First-principles data

Formula  Space group  System  Theory  Remark  Result
intermetallic V3Cu2  No. 139  at p = 9 GPa  PET-MAD-S 1.6 (machine-learned potential)  without LO-TO splitting  highest zone-center phonon 336 cm⁻¹
Sc2YLaGe2O10  No. 5  -  DFT (PBEsol)  -  hole mass (harmonic mean over directions) 1.067 m_e; highest zone-centre vibration of the computed cell 784.5 cm⁻¹
ordered GaSn0.5Ge0.5Se  No. 160  -  rVV10  -  volume 27.6 Å³ per atom
IrPtAl2  Pmmm  -  DFT (LDA)  -  volume 13.7 Å³ per atom